Calculations on the HfS$_{2}$(0001)/SrCl$_{2}$(111) interface with r2SCAN+rVV10 yield a work of interfacial separation of 0.170 J m-2, a smallest cross-interface atomic separation of 3.33 Å and an interfacial dipole energy of 0.103 eV.
Calculations on the Sb–HfSiO$_{4}$ interface with r²SCAN (remark: a learned potential made the glass) yield an electrode work function (WF) after interface cleavage of 4.27 eV and a work of separation W$_{sep}$ without relaxation of 0.174 J m-2.
Calculations on a RbLaS₂(10-14)/CuInSe₂(110) stack with r2SCAN+rVV10 yield a work of interfacial separation of 0.574 J m-2, a smallest cross-interface atomic separation of 2.21 Å and an interfacial dipole energy of -1.34 eV.
With r2SCAN+rVV10, we obtain for the Au(111)/Rb$_{2}$Te(111) interface a smallest cross-interface atomic separation of 2.93 Å and an interfacial dipole energy of 3.24 eV.
With r²SCAN, we obtain for the (103) MgZn$_{3}$Se$_{4}$ surface [I-42m] an E$_{surf}$ of 0.57 J m-2.
With r2SCAN+rVV10, we obtain for Fm-3m TaN(100) on P63/mmc BaAgSb(10-10) a smallest cross-interface atomic separation of 2.30 Å and an interfacial dipole energy of -0.0725 eV.
With r2SCAN+rVV10, we obtain for the LiI(110)/Cu$_{2}$SnS$_{3}$(010) interface a work of interfacial separation of 0.446 J m-2, a smallest cross-interface atomic separation of 2.35 Å and an interfacial dipole energy of -0.434 eV.
Calculations on Fm-3m RbBr(110) on Pnma LaYO3(100) with r2SCAN+rVV10 yield a work of interfacial separation of 0.489 J m-2, a smallest cross-interface atomic separation of 2.84 Å and an interfacial dipole energy of -1.22 eV.
With r2SCAN+rVV10, we obtain for the Er(10-10)/SiGe(110) interface a smallest cross-interface atomic separation of 2.70 Å and an interfacial dipole energy of -1.26 eV.
With r²SCAN, we obtain for the Mn$_{3}$Co–ZrO$_{2}$ interface (remark: a learned potential made the glass) an electrode work function (WF) after interface cleavage of 4.41 eV and a work of separation W$_{sep}$ without relaxation of 2.85 J m-2.
With r2SCAN+rVV10, we obtain for the InP(110)/hexagonal CuAlO$_{2}$(10-10) interface, coincidence cell 2 a work of interfacial separation of 0.667 J m-2, a smallest cross-interface atomic separation of 2.15 Å and an interfacial dipole energy of 0.523 eV.
Calculations on the Ir(110)/ThTe(110) interface, coincidence cell 3 with r2SCAN+rVV10 yield a work of interfacial separation of 4.08 J m-2, a smallest cross-interface atomic separation of 2.47 Å and a contact potential difference Φ(film) − Φ(substrate) of 2.40 eV.
Calculations on the ZrSi(001)/Ge$_{2}$As$_{2}$Te$_{5}$(0001) interface with r2SCAN+rVV10 yield a smallest cross-interface atomic separation of 2.55 Å and an interfacial dipole energy of -0.627 eV.
With r²SCAN, we obtain for the Ru$_{3}$Tl–ZrO$_{2}$ interface (remark: a learned potential made the glass; this method failed a lab check: effective work function on HfO₂) an effective work function of 4.27 eV.
With r2SCAN+rVV10, we obtain for the CoF$_{2}$(110)/SrZnO$_{2}$(101) interface a work of interfacial separation of 1.09 J m-2, a smallest cross-interface atomic separation of 1.94 Å and an interfacial dipole energy of 1.61 eV.
With r2SCAN+rVV10, we obtain for the TmAu(100)/SrBi$_{2}$Ta$_{2}$O$_{9}$(100) interface (remark: this method failed a lab check: work of separation) a work of interfacial separation of 4.31 J m-2.